Relaxed structures from a DFT study of a Ga vacancy near the interface of SiO2 on the polar faces of Al0.25Ga0.75N

They can include metastable forms and reference structures, such as a clean host or a free molecule. Learned potentials proposed many of the starting structures, and made any amorphous part.

A periodic cell (Al40Ga117H12N150O146Si66, charge +1), relaxed in HSE06:
531
Lattice="11.0371 11.4701 0 -11.9201 11.4701 0 0.8757 -0.6175 24.9292" pbc="T T T"
N 2.3 8.835 0.449
N -2.98 7.174 0.492
N -9.169 8.833 0.454
N -3.421 18.642 0.491
N -6.849 11.06 0.597
N 4.623 11.064 0.586
N -2.071 4.155 0.693
N 3.294 5.71 0.72
N 0.166 6.442 0.714
N -6.052 7.929 0.697
N 5.425 7.929 0.695
N -2.51 15.62 0.689
N -5.678 16.353 0.741
N 2.859 17.181 0.727
N -0.27 17.908 0.71
N 5.802 16.361 0.752
N -1.153 21.031 0.84
N -1.1 1.136 0.935
N 1.039 3.392 0.857
N -0.72 9.56 0.853
N -3.691 10.317 0.857
N 7.787 10.318 0.862
N -10.031 11.882 0.876
N 1.445 11.882 0.877
N -1.545 12.601 0.938
N -4.692 13.37 0.878
N 6.787 13.377 0.875
N 0.598 14.86 0.86
N -7.783 14.16 0.96
N 3.696 14.162 0.961
Ga -1.182 7.709 1.235
Ga -7.377 9.297 1.22
Ga 4.088 9.304 1.198
Ga -3.889 16.864 1.234
Ga -1.611 19.181 1.216
Ga -0.32 4.697 1.343
Ga -3.446 5.406 1.252
Ga 1.924 7.029 1.268
Ga -4.254 8.507 1.309
Ga 7.224 8.507 1.288
Al -10.414 10.062 1.278
Al 1.054 10.063 1.282
Ga 6.349 11.56 1.337
Ga -8.168 12.313 1.317
Ga 3.305 12.317 1.316
Ga -0.76 16.165 1.342
Ga 1.489 18.5 1.268
Ga -2.461 2.393 1.41
Ga 2.791 3.969 1.429
Al 5.019 6.158 1.36
Al -1.988 10.852 1.44
Al 9.502 10.855 1.421
Ga -5.122 11.55 1.355
Ga -2.904 13.858 1.41
Ga 2.351 15.441 1.431
Al 4.583 17.641 1.379
Al 0.6 1.653 1.459
Al 0.154 13.122 1.462
Ga -6.008 14.634 1.503
Ga 5.47 14.642 1.505
N -3.438 5.45 3.243
N -1.199 7.72 3.216
N -7.365 9.228 3.224
N 4.104 9.236 3.201
N 1.105 9.984 3.203
N -3.885 16.912 3.227
N -1.632 19.195 3.196
N 0.67 21.453 3.201
N 0.634 1.645 3.324
N -0.304 4.691 3.29
N 5.01 6.209 3.26
N 1.979 7.015 3.26
N -4.313 8.483 3.26
N 7.163 8.481 3.27
N -2.03 10.794 3.314
N 9.461 10.794 3.297
N -5.141 11.558 3.307
N 6.33 11.561 3.292
N -8.186 12.325 3.291
N 3.289 12.326 3.292
N 0.189 13.116 3.326
N -0.748 16.163 3.291
N 4.57 17.69 3.281
N 1.538 18.484 3.257
N 2.813 3.998 3.364
N -2.942 13.875 3.354
N 8.537 13.874 3.355
N -6.006 14.676 3.417
N 5.471 14.677 3.417
N 2.37 15.469 3.365
Al 5.409 7.984 3.79
Ga -3.394 18.685 3.828
Ga -1.124 20.972 3.848
Ga 1.035 3.439 3.943
Ga -2.083 4.212 3.924
Al 3.266 5.749 3.905
Ga 0.168 6.483 3.874
Ga -2.96 7.222 3.893
Al -6.048 7.989 3.865
Al 2.385 8.762 3.878
Ga -0.693 9.5 3.859
Ga -3.814 10.273 3.914
Ga 7.669 10.277 3.853
Ga -6.899 11.02 3.918
Ga 4.574 11.021 3.911
Ga -9.962 11.799 3.873
Ga 1.51 11.799 3.874
Ga -1.592 12.592 3.926
Ga 9.892 12.596 3.92
Ga -7.794 14.125 3.945
Ga 3.683 14.128 3.946
Ga 0.593 14.908 3.946
Ga -2.525 15.677 3.92
Al -5.597 16.444 3.913
Al 5.884 16.449 3.919
Al 2.828 17.221 3.908
Ga -0.266 17.953 3.867
Al 1.953 20.229 3.88
Ga -4.706 13.341 3.967
Ga 6.771 13.347 3.963
N 5.185 7.962 5.694
N 3.239 5.757 5.814
N 0.192 6.455 5.85
N -2.949 7.248 5.847
N -6.056 8.029 5.777
N 2.4 8.748 5.813
N -0.702 9.513 5.809
N 7.692 10.553 5.786
N -9.973 11.814 5.821
N 1.497 11.814 5.823
N -5.593 16.444 5.818
N 5.891 16.451 5.815
N 2.803 17.227 5.811
N -0.231 17.921 5.847
N -3.196 18.534 5.757
N 1.973 20.212 5.81
N -1.126 20.987 5.806
N 1.002 3.45 5.876
N -2.032 4.217 5.872
N -3.851 10.31 5.872
N -6.875 11.011 5.885
N 4.596 11.014 5.887
N -1.596 12.581 5.863
N 9.894 12.595 5.86
N -4.725 13.31 5.904
N 6.75 13.326 5.903
N -7.802 14.121 5.886
N 3.675 14.124 5.887
N 0.557 14.917 5.878
N -2.473 15.678 5.872
Al 1.93 6.986 6.422
Al -7.325 9.257 6.448
Ga -2.046 10.78 6.445
Al 1.509 18.455 6.42
Ga 0.634 1.631 6.469
Ga 2.783 3.956 6.455
Al -0.29 4.701 6.45
Ga -3.393 5.468 6.514
Ga 5.015 6.211 6.534
Ga -1.171 7.745 6.457
Ga -4.297 8.509 6.494
Al 4.106 9.298 6.484
Ga 1.045 10.042 6.456
Ga 9.498 10.797 6.462
Al -5.15 11.556 6.482
Al 6.28 11.606 6.506
Ga -8.213 12.311 6.477
Ga 3.246 12.325 6.48
Ga 0.176 13.096 6.47
Ga -2.934 13.855 6.455
Ga 8.547 13.875 6.453
Ga -6.023 14.646 6.488
Ga 5.452 14.676 6.487
Ga 2.341 15.435 6.454
Al -0.73 16.168 6.452
Ga -3.855 16.884 6.543
Ga 4.579 17.724 6.499
Ga -1.544 19.233 6.481
Ga 0.64 21.509 6.454
N -0.291 4.668 8.334
N 1.934 6.965 8.325
N -0.735 16.142 8.336
N 1.496 18.435 8.322
N 0.656 1.579 8.412
N 2.814 3.921 8.389
N -1.198 7.773 8.404
N -7.295 9.234 8.362
N 4.178 9.234 8.382
N -10.408 10.095 8.419
N 1.066 10.099 8.421
N -2.038 10.769 8.38
N 9.451 10.768 8.385
N -5.157 11.581 8.378
N 6.312 11.584 8.386
N -8.244 12.357 8.432
N 3.233 12.356 8.434
N 0.211 13.051 8.413
N -2.94 13.855 8.373
N 8.539 13.854 8.372
N -6.051 14.704 8.442
N 5.425 14.703 8.44
N 2.371 15.393 8.388
N -1.632 19.246 8.414
N -3.439 5.445 8.466
N -6.413 6.25 8.492
N 5.061 6.249 8.511
N -4.34 8.484 8.458
N -3.885 16.912 8.479
N 7.135 8.488 8.766
Ga 0.118 6.464 8.937
Ga 2.367 8.763 8.926
Al -7.801 14.147 8.94
Al 3.676 14.151 8.94
Ga -0.305 17.93 8.943
Ga 1.949 20.234 8.916
Ga 1.034 3.392 9.035
Ga -2.059 4.169 9.013
Ga 3.265 5.68 9.039
Ga -3.817 10.284 8.998
Ga 7.674 10.336 9.002
Ga -6.913 11.043 9.023
Ga 4.555 11.047 9.047
Al -9.958 11.841 9.048
Al 1.515 11.844 9.049
Ga -1.608 12.57 8.97
Ga 9.878 12.583 8.974
Ga -4.71 13.379 9.022
Ga 6.769 13.397 9.025
Ga 0.595 14.862 9.034
Ga -2.494 15.625 9.022
Ga 2.843 17.156 9.029
Ga -2.962 7.242 9.101
Al -6.05 8.01 9.147
Ga -0.705 9.54 9.076
Al 5.883 16.428 9.135
Ga -3.361 18.674 9.13
Ga -1.129 21.013 9.096
Al 5.356 7.993 9.224
Al -5.602 16.419 9.157
N -7.832 14.198 10.775
N 3.647 14.198 10.774
N 1.922 20.16 10.849
N -2.043 4.104 10.922
N 0.155 6.488 10.858
N 2.355 8.691 10.86
N -3.782 10.293 10.913
N 7.698 10.297 10.923
N -1.62 12.587 10.87
N 9.859 12.584 10.872
N -2.486 15.576 10.929
N -0.279 17.96 10.863
N 0.991 3.308 10.977
N 3.2 5.724 11.019
N -2.942 7.243 11.04
N -6.946 11.024 11.01
N 4.528 11.023 11.025
N -9.925 11.858 10.996
N 1.553 11.861 10.998
N -4.665 13.387 10.969
N 6.813 13.387 10.97
N 0.55 14.781 10.978
N 2.766 17.194 11.009
N -6.133 8.08 11.138
N -0.654 9.582 11.073
N -5.609 16.403 11.109
N 5.875 16.404 11.095
N -3.375 18.706 11.067
N -1.085 21.052 11.086
Al 1.871 6.954 11.186
N 5.32 8.075 11.188
Al 1.442 18.426 11.176
Ga -0.282 4.673 11.519
Ga -2.048 10.834 11.544
Ga -5.124 11.582 11.514
Ga 6.348 11.59 11.524
Ga -8.116 12.47 11.494
Ga 3.36 12.478 11.507
Al -2.896 13.836 11.548
Al 8.584 13.841 11.547
Ga -0.721 16.143 11.524
Al 0.551 1.538 11.551
Ga 2.745 3.888 11.649
Al -7.531 9.335 11.65
Ga -10.289 10.053 11.585
Ga 1.167 10.056 11.567
Ga 9.442 10.835 11.561
Al 0.105 13.011 11.552
Ga -6.1 14.547 11.583
Ga 5.378 14.557 11.575
Ga 2.308 15.365 11.644
Ga -3.315 5.408 11.658
Ga -1.148 7.739 11.735
Ga -4.258 8.544 11.678
Ga 7.216 8.541 11.688
Al 3.926 9.342 11.688
Ga -3.761 16.866 11.677
Ga 4.962 6.205 11.828
Ga 4.534 17.69 11.797
Ga -1.572 19.209 11.753
O -6.851 13.463 13.033
O 4.627 13.457 13.027
O -8.806 9.734 13.104
O 2.686 9.73 13.12
O 0.234 0.94 13.162
H 2.802 3.783 13.172
O -0.209 12.409 13.162
O -2.6 13.604 13.236
O 8.877 13.602 13.235
H 2.36 15.252 13.167
O -0.094 5.147 13.252
H -0.933 7.851 13.253
O -4.984 11.403 13.282
O 6.5 11.401 13.287
O -0.547 16.625 13.255
H -1.367 19.325 13.272
O -2.779 5.249 13.37
O -3.953 8.922 13.443
O 7.534 8.922 13.448
O -3.232 16.711 13.387
O 4.972 6.032 13.647
O 4.53 17.522 13.622
O -2.4 11.042 13.716
O 9.085 11.041 13.713
Si -1.621 12.55 13.946
Si 9.86 12.554 13.947
Si -3.985 10.411 14.031
Si 7.501 10.411 14.037
Si -1.394 5.234 14.186
Si -1.842 16.703 14.195
O 3.271 7.69 14.645
Si -6.721 13.744 14.646
Si 4.759 13.741 14.641
O 2.822 19.165 14.632
Si -8.484 9.275 14.685
Si 3.006 9.271 14.699
O -5.546 14.881 14.783
O 5.934 14.879 14.773
O -7.101 10.046 14.915
O 4.394 10.036 14.929
Si 4.128 6.348 14.983
Si 3.689 17.826 14.962
O -8.194 14.184 15.146
O 3.286 14.182 15.141
O -1.312 3.995 15.213
O 2.985 5.221 15.249
O -1.39 6.544 15.172
O -1.751 15.467 15.221
O 2.551 16.692 15.23
O -1.84 18.017 15.176
O -0.847 1.454 15.479
O -4.566 10.475 15.55
O -1.287 12.923 15.478
O 6.924 10.481 15.555
O -6.317 12.482 15.553
O 5.164 12.481 15.55
O 1.154 3.222 15.692
O 0.715 14.695 15.682
Si 2.684 3.74 15.83
O -9.608 9.544 15.814
O 1.883 9.545 15.826
Si 2.245 15.214 15.819
O -3.731 5.582 15.886
Si -6.111 10.915 15.852
Si 5.378 10.917 15.859
O -4.178 17.053 15.898
Si -0.411 2.945 16.009
Si -0.848 14.412 16.008
Si -4.804 15.539 16.076
Si 6.675 15.541 16.065
O -6.445 6.572 16.329
O 5.033 6.566 16.348
Si -2.537 6.658 16.286
Si -2.984 18.129 16.294
O -2.841 8.254 16.523
O 8.631 8.255 16.531
O -0.561 9.642 16.648
O -3.782 14.48 16.739
O 7.692 14.479 16.734
O -1.009 21.114 16.652
O 5.48 15.737 17.143
Si 0.963 9.386 17.169
O -5.996 15.73 17.158
Si 0.518 20.857 17.164
O -6.588 10.57 17.346
O 2.971 3.78 17.396
Si -2.008 9.381 17.352
Si 9.466 9.381 17.36
O 4.904 10.577 17.355
O 2.529 15.258 17.385
O -0.863 3.046 17.57
O -2.87 10.73 17.628
O 8.604 10.73 17.638
O -1.296 14.512 17.571
Si 5.582 5.752 17.677
O -2.023 6.163 17.739
Si 5.139 17.23 17.661
O -2.464 17.636 17.745
O 1.077 7.931 17.917
O 0.634 19.401 17.912
Si -2.418 2.959 18.072
Si -2.85 14.427 18.074
O -10.053 10.531 18.233
O 1.425 10.532 18.238
O -4.568 6.271 18.486
O 6.913 6.265 18.501
O 4.382 5.623 18.739
Si 2.682 16.075 18.746
O 3.938 17.101 18.723
Si 3.122 4.601 18.756
O -1.601 8.906 18.85
Si -3.06 5.768 18.919
Si -6.546 11.008 18.901
Si 4.934 11.009 18.912
O -3.045 13.048 18.867
O 8.428 13.051 18.867
Si -3.496 17.234 18.927
O -2.047 20.376 18.856
O 1.82 5.533 18.979
Si -3.449 11.499 18.955
Si 8.029 11.502 18.965
O 1.378 17.004 18.974
O -2.907 4.157 19.063
O -7.43 12.355 19.112
O 4.049 12.356 19.119
O -3.337 15.624 19.068
O -5.02 11.389 19.169
O 6.459 11.388 19.19
Si 1.378 7.058 19.277
Si 0.939 18.53 19.273
O 3.383 3.42 19.814
O -7.029 9.724 19.786
O 4.445 9.724 19.79
Si -10.234 11.086 19.759
Si 1.24 11.089 19.762
O 2.944 14.894 19.803
O 2.106 1.161 19.968
O 2.605 7.799 20.019
O 1.663 12.635 19.97
O 2.168 19.269 20.01
Si -8.335 13.313 20.075
Si 3.142 13.318 20.076
Si -1.527 9.836 20.184
Si 9.954 9.837 20.188
O -0.289 10.861 20.188
O 11.194 10.858 20.187
O -2.579 6.487 20.279
O 0.092 6.887 20.27
O -2.819 10.781 20.265
O 8.666 10.787 20.273
O -3.015 17.955 20.285
O -0.345 18.363 20.269
Si -8.207 9.095 20.71
Si 3.265 9.097 20.714
O -9.335 10.247 20.802
O 2.139 10.25 20.806
Si -1.302 7.12 21.048
Si -1.737 18.593 21.049
O -1.446 8.711 21.32
O -1.886 20.183 21.326
O -7.575 13.353 21.497
O 3.898 13.364 21.5
O -6.12 11.216 22.099
O 5.356 11.227 22.093
O -7.834 8.652 22.234
O 3.639 8.658 22.241
O -1.387 6.459 22.558
Si -6.669 12.629 22.593
Si 4.805 12.638 22.595
O -1.822 17.933 22.559
O 5.363 4.202 23.229
O -5.329 8.636 23.178
O 6.15 8.639 23.177
O 4.926 15.678 23.229
O 0.004 4.286 23.298
O 2.764 4.706 23.346
O 1.559 7.314 23.259
O -0.436 15.756 23.293
O 1.13 18.779 23.262
O -1.265 1.92 23.391
O -2.691 4.104 23.398
O -4.077 6.255 23.408
O -5.48 13.413 23.373
O -1.706 13.389 23.387
O 5.993 13.417 23.38
O -3.13 15.578 23.4
O 2.329 16.167 23.353
O -4.517 17.726 23.402
O 1.559 0.869 23.518
Ga -5.448 10.375 23.533
Ga 6.024 10.379 23.522
O 1.113 12.348 23.524
O 4.684 6.614 23.555
O -2.745 8.328 23.583
O 8.733 8.326 23.59
Si 2.703 8.38 23.553
O -1.133 10.343 23.646
O -3.705 10.906 23.593
O 7.769 10.904 23.597
O 4.239 18.087 23.559
Si 2.277 19.843 23.554
Ga 1.202 5.572 23.684
Si -2.52 6.743 23.68
O -9.447 9.858 23.688
O 2.017 9.864 23.688
O 10.343 10.346 23.655
O -7.782 12.126 23.741
O 3.693 12.125 23.74
Ga -4.895 15.182 23.718
Ga 6.584 15.191 23.727
Ga 0.769 17.036 23.681
Si -2.96 18.209 23.675
Si -1.262 3.464 23.805
Si 4.213 5.077 23.846
Si -5.322 7.235 23.85
Si 6.156 7.235 23.843
Si -1.7 14.931 23.8
Ga -0.188 0.594 23.881
Ga -0.634 12.058 23.883
Si 3.776 16.549 23.853
Si -2.606 9.851 24.018
Si 8.87 9.851 24.017
Si -9.188 11.411 24.045
Si 2.285 11.415 24.047
H 1.942 2.756 24.763
H 0.1 9.043 24.763
H -3.853 12.721 24.784
H 7.627 12.737 24.78
H 1.501 14.223 24.766
H -0.324 20.514 24.75
H -6.813 13.578 24.876
H 4.669 13.58 24.877
